First-principles data

| compound | space group | functional | result |
|---|---|---|---|
| Ru3AlGe2 | P4/mmm | r2SCAN | electric field gradient Vzz at Al 0.50 ×10²¹ V/m²; EFG asymmetry parameter η at the Al site 0.00; magnitude of CQ(Al) 1.79 MHz; maximum aluminum nuclear quadrupole resonance (NQR) frequency 0.537 MHz; electric field gradient Vzz at Ge -0.77 ×10²¹ V/m²; EFG asymmetry parameter η at the Ge site 0.00 |
| hexagonal V4ZnSnC2 | P-6m2 | r2SCAN | electric field gradient Vzz at C 0.21 ×10²¹ V/m²; EFG asymmetry parameter η at the C site 0.31 |
| monoclinic Pd8As2Se | C2/m | r2SCAN | electric field gradient Vzz at As 2.90 ×10²¹ V/m²; EFG asymmetry parameter η at the As site 0.89; magnitude of CQ(As) 21.8 MHz; maximum arsenic nuclear quadrupole resonance (NQR) frequency 12.3 MHz; electric field gradient Vzz at Se 2.13 ×10²¹ V/m²; EFG asymmetry parameter η at the Se site 0.32 |
| tetragonal FeNiRh2 | I4/mmm | r2SCAN | electric field gradient Vzz at Fe -1.94 ×10²¹ V/m²; EFG asymmetry parameter η at the Fe site 0.11; electric field gradient Vzz at Ni -2.23 ×10²¹ V/m²; EFG asymmetry parameter η at the Ni site 0.73; magnitude of CQ(Ni) 8.72 MHz; maximum nickel nuclear quadrupole resonance (NQR) frequency 4.73 MHz |
| triclinic YMo6Se4S4 | P1 | r2SCAN | electric field gradient Vzz at Y -9.29 ×10²¹ V/m²; EFG asymmetry parameter η at the Y site 0.32 |
| monoclinic C5H7N2O3PZn | P2_1/c | r2SCAN+rVV10 | electric field gradient Vzz at Zn -1.87 ×10²¹ V/m²; EFG asymmetry parameter η at the Zn site 0.58; magnitude of CQ(Zn) 5.51 MHz; maximum zinc nuclear quadrupole resonance (NQR) frequency 1.56 MHz; electric field gradient Vzz at P -1.41 ×10²¹ V/m²; EFG asymmetry parameter η at the P site 0.95 |
| tetragonal Tl2BaP4O12 | I-4 | r2SCAN | electric field gradient Vzz at Tl -6.76 ×10²¹ V/m²; EFG asymmetry parameter η at the Tl site 0.33; electric field gradient Vzz at Ba -3.96 ×10²¹ V/m²; EFG asymmetry parameter η at the Ba site 0.00; magnitude of CQ(Ba) 22.6 MHz; maximum barium nuclear quadrupole resonance (NQR) frequency 11.3 MHz |
| rhombohedral K2AtBr | R-3m | r2SCAN+rVV10 | electric field gradient Vzz at Br -2.30 ×10²¹ V/m²; EFG asymmetry parameter η at the Br site 0.00; magnitude of CQ(Br) 17.2 MHz; maximum bromine nuclear quadrupole resonance (NQR) frequency 8.59 MHz |
| rhombohedral Cr2VMoO6 | R3 | r2SCAN+U | electric field gradient Vzz at V 8.67 ×10²¹ V/m²; EFG asymmetry parameter η at the V site 0.00; magnitude of CQ(V) 10.9 MHz; maximum vanadium nuclear quadrupole resonance (NQR) frequency 2.34 MHz; electric field gradient Vzz at Mo 0.23 ×10²¹ V/m²; EFG asymmetry parameter η at the Mo site 0.00 |
| YScPd4Sn2 | R-3m | r2SCAN | electric field gradient Vzz at Sn 5.22 ×10²¹ V/m²; EFG asymmetry parameter η at the Sn site 0.00 |
| monoclinic AgAsSeS | Pm | r2SCAN | electric field gradient Vzz at Se -28.8 ×10²¹ V/m²; EFG asymmetry parameter η at the Se site 0.24; electric field gradient Vzz at S 13.8 ×10²¹ V/m²; EFG asymmetry parameter η at the S site 0.09; magnitude of CQ(S) 23.2 MHz; maximum sulfur nuclear quadrupole resonance (NQR) frequency 11.6 MHz |
| hexagonal BaY2Zn6 | P6/mmm | r2SCAN | electric field gradient Vzz at Zn 7.16 ×10²¹ V/m²; EFG asymmetry parameter η at the Zn site 0.38; magnitude of CQ(Zn) 21.1 MHz; maximum zinc nuclear quadrupole resonance (NQR) frequency 6.17 MHz |